Simulation summary

According to r2SCAN, Ni8AlGe3 (Pm) has a cell volume per atom of 11.4 A^3/atom.

According to HSE06+D3, AuAlSiTe4 (I-4) has a cell volume per atom of 28.3 A^3/atom.